Calculated properties

tetragonal (P42/nmc) HfO2 with In on 6.25% of the cation sites and compensating vacancies on 1.56% of the O sites, clamped to the polar phase's (001) plane at -2% biaxial strain, in its own lowest orientation, one quasi-random Hf30In2O63 cell by r2SCAN+rVV10 (remark: the tetragonal cell is distorted, and is tetragonal only on average) => ⟨Z*⟩ of In 3.53 e, ⟨Z*⟩ of Hf 5.22 e, ⟨Z*⟩ of O -2.60 e
indium-doped tetragonal HfO2 (space group P42/nmc) with In on 6.25% of its cation sites and compensating vacancies on 1.56% of its O sites, fully relaxed, single Hf30In2O63 SQS by r2SCAN+rVV10 (remark: the tetragonal cell is distorted, and is tetragonal only on average) => ⟨Z*⟩ of In 3.53 e, ⟨Z*⟩ of Hf 5.20 e, ⟨Z*⟩ of O -2.59 e
indium-doped ZrO2, monoclinic P21/c polymorph, 6.25% cation-site substitution, 1.56% of O sites vacant as compensation, film constrained in plane to the (111) net of the polar phase, biaxially strained by +2%, own lowest-energy orientation, alloy modeled by one Zr30In2O63 SQS by r2SCAN+rVV10 => ⟨Z*⟩ of In 3.57 e, ⟨Z*⟩ of Zr 5.29 e, ⟨Z*⟩ of O -2.63 e
indium-doped tetragonal ZrO2 (space group P42/nmc) with In on 12.5% of its cation sites and compensating vacancies on 3.12% of its O sites, fully relaxed, single Zr28In4O62 SQS by r2SCAN+rVV10 => ⟨Z*⟩ of In 3.59 e, ⟨Z*⟩ of Zr 5.39 e, ⟨Z*⟩ of O -2.67 e
polar orthorhombic (Pca21) Hf0.5Zr0.5O2 with In on 12.5% of the cation sites and compensating vacancies on 3.12% of the O sites, stress-free, one quasi-random Hf14Zr14In4O62 cell by r2SCAN+rVV10 => ⟨Z*⟩ of In 3.57 e, ⟨Z*⟩ of Hf 5.18 e, ⟨Z*⟩ of Zr 5.27 e, ⟨Z*⟩ of O -2.59 e
cation-codoped polar orthorhombic Hf0.5Zr0.5O2 containing In (12.5% of cation sites) and Ta (12.5% of cation sites), fully relaxed, single Hf12Zr12In4Ta4O64 SQS by r2SCAN+rVV10 => ⟨Z*⟩ of In 3.68 e, ⟨Z*⟩ of Hf 5.26 e, ⟨Z*⟩ of Zr 5.35 e, ⟨Z*⟩ of Ta 6.25 e, ⟨Z*⟩ of O -2.61 e
tetragonal (P42/nmc) HfO2 with In on 3.12% of the cation sites and Nb on 3.12% of the cation sites, stress-free, one quasi-random Hf30InNbO64 cell by r2SCAN+rVV10 => ⟨Z*⟩ of In 3.61 e, ⟨Z*⟩ of Hf 5.28 e, ⟨Z*⟩ of Nb 6.01 e, ⟨Z*⟩ of O -2.63 e